First-principles data

crystal; system; theory; remark; ⁹¹Zr isotropic hyperfine coupling constant [MHz]
m-zirconia; Ge-Y pair (Ge_Zr–Y_Zr), charge 0, spin 1/2, about C1 symmetry, nucleus: Zr with 7 O at 2.02 to 2.36 Å, 2.12 Å from the atom with the most spin; PBEsol on HSE06 geometries; "a lower, rearranged state exists; the isotropic part is numerically unsure by about 3 MHz; the isotropic part lacks core polarization"; 8.24